Computed values

[HSE06 on r²SCAN geometries] non-crystalline In–Ga–Zn oxide with [In]:[Ga]:[Zn] = 1:4:1, O atom (bonded to 2 Ga and 1 Zn at 1.81 to 1.88 Å), sample 1, generated by quenching, no defect introduced (remark: such values missed their lab check; a learned potential made the glass): quadrupole coupling C_Q of ¹⁷O = 5.05 MHz
[scalar-relativistic r²SCAN] isolated system of one neutral beryllium atom and one neutral chlorine atom, lowest state found, positive when the dipole vector (− to +) points toward Cl: dipole moment (0.7 Å apart) = 2.25 D, dipole moment (0.8 Å apart) = 1.90 D, dipole moment (0.9 Å apart) = 1.62 D, dipole moment (1 Å apart) = 1.56 D, dipole moment (1.1 Å apart) = 1.48 D, dipole moment (1.2 Å apart) = 1.32 D